Calculated properties

Compound, Functional, Remark, Result
trigonal BaZnO₂(011̄2)/orthorhombic BaMgF₄(010) interface, r²SCAN+rVV10, -, work of separation 0.88 J/m²; shortest distance across 2.44 Å; interface dipole -0.35 eV
cubic LaPd₃(100)/cubic ZrN(100) interface, r²SCAN+rVV10, -, work of separation 2.70 J/m²; shortest distance across 2.27 Å; contact potential 2.73 eV
Ga-ended Ti₂GaC(0001) (211 MAX structure)/Ag(111) interface, r²SCAN+rVV10, -, work of separation 2.26 J/m²; work of adhesion (at most twice the metal's surface energy) 2.26 J/m²; contact angle 35 degrees; spacing 2.19 Å
cubic MgTe₂(110)/orthorhombic ScAlO₃(100) interface, r²SCAN+rVV10, -, work of separation 1.15 J/m²; shortest distance across 2.06 Å; interface dipole 1.30 eV
Fm-3m CaTe(100) on Fddd Sc2S3(111), r²SCAN+rVV10, -, work of separation 0.41 J/m²; shortest distance across 2.64 Å; interface dipole -0.72 eV
P4/nbm BaAl2Te4(100) on I41/amd HfSiO4(101), r²SCAN+rVV10, -, work of separation 0.63 J/m²; shortest distance across 2.65 Å; interface dipole 1.37 eV
orthorhombic Ag₃Sn(100)/hexagonal MoTe₂(0001) interface, r²SCAN+rVV10, this method failed a lab check: work of separation, work of separation 0.57 J/m²
tetragonal BaCu₂O₂(001)/orthorhombic SrHfO₃(010) interface, r²SCAN+rVV10, -, work of separation 2.53 J/m²; shortest distance across 2.00 Å; interface dipole -0.81 eV
hexagonal MoSe₂(0001)/trigonal MgAl₂C₂(0001) interface, r²SCAN+rVV10, -, work of separation 0.73 J/m²; shortest distance across 2.68 Å; interface dipole 0.45 eV
rhombohedral ZnTiO₃(101̄4)/cubic Y₂O₃(110) interface, r²SCAN+rVV10, -, work of separation 1.61 J/m²; shortest distance across 1.90 Å; interface dipole 1.92 eV
rhombohedral TlSbTe₂(0001)/4H-CdBr₂(0001) [4H polytype] interface, r²SCAN+rVV10, -, work of separation 0.14 J/m²; shortest distance across 3.47 Å; interface dipole 0.05 eV
P-4m2 CdZnTe2(100) [zincblende (110)] on P4/nmm BiOF(001), r²SCAN+rVV10, -, work of separation 0.32 J/m²; shortest distance across 2.39 Å; interface dipole 0.59 eV